Calculated properties

Ca2Pt3O8 (space group R-3m) by r2SCAN → averaged Ca self-IFC 142 N/m, averaged Pt self-IFC 675 N/m, averaged O self-IFC 241 N/m
InGaHfF6 (space group C2) by r2SCAN (remark: signs depend on the cell's orientation) → d14 coefficient for second-harmonic generation -0.60 pm/V, d16 coefficient for second-harmonic generation 0.56 pm/V, d22 coefficient for second-harmonic generation -0.42 pm/V, d23 coefficient for second-harmonic generation -0.25 pm/V
Ca3Ta2O8 (space group C2/c) by r2SCAN → linear thermal expansion coefficient αa at 300 K -29.0 10⁻⁶/K, b-axis CTE at 300 K 13.1 10⁻⁶/K, axial thermal expansivity αc at 300 K 36.0 10⁻⁶/K
NiAs-type MgSe, holes by r2SCAN+SOC → thermopower S with 1e+18 carriers/cm³ at 600 K 656 μV/K, thermopower S with 1e+19 carriers/cm³ at 600 K 459 μV/K, thermopower S with 1e+20 carriers/cm³ at 600 K 271 μV/K, thermopower S with 1e+21 carriers/cm³ at 600 K 112 μV/K